[r2SCAN on HSE06 geometries] c-boron nitride, C_{B}–C_{N} pair, charge +1, spin 1/2, about Cs symmetry, nucleus: N with 4 B at 1.54 to 1.59 Å, 2.59 Å from the atom with the most spin, mean of 2 alike: ¹⁴N nuclear quadrupole coupling constant = 0.41 MHz, net spin within the atom's Voronoi cell = 0.045 electrons
[r2SCAN on HSE06 geometries] wurtzite AlN [P63mc], S on N's site next to Zr on Al's site, charge +1, spin 1/2, about Cs symmetry, nucleus: N with 4 Al at 1.96 to 1.98 Å and 1 Zr at 2.42 Å, 2.42 Å from the atom with the most spin: ¹⁴N nuclear quadrupole coupling constant = -0.36 MHz, net spin within the atom's Voronoi cell = 0.033 electrons